Q: What does r2SCAN meta-GGA give for a (100) slab of hafnium selenide (Hf$_{2}$Se$_{3}$) (P2$_{1}$/m, no. 11) (slab thickness = 12.7 Å)?
A: The average distance from each atom to its closest neighbor is 2.643 Å, the slab thickness between the outermost nuclei is 12.53 Å and the closest atom–atom distance is 2.546 Å.

Task: estimate the r2SCAN meta-GGA result for a (001) slab of Au-Ag compound AuAg$_{3}$ (Cmcm, no. 63) (slab thickness = 4.7 Å).
Answer: average distance from each atom to its closest neighbor 2.894 Å, slab thickness between the outermost nuclei 2.474 Å and closest atom–atom distance 2.891 Å

Q: What does HSE06 hybrid DFT give for a (001) slab of calcium metavanadate (CaV$_{2}$O$_{6}$) (C2/c, no. 15) (slab thickness = 8.3 Å)?
A: The average distance from each atom to its closest neighbor is 1.742 Å, the slab thickness between the outermost nuclei is 7.855 Å and the closest atom–atom distance is 1.622 Å.

Task: estimate the r2SCAN+D3(BJ) result for a 2D slab of ordered ScSbSe$_{1.5}$Te$_{1.5}$ (Cm, no. 8) (N = 2 layers).
Answer: average distance from each atom to its closest neighbor 2.817 Å, geometric thickness (center to center of the outermost atoms) 16.93 Å and average interlayer spacing 9.954 Å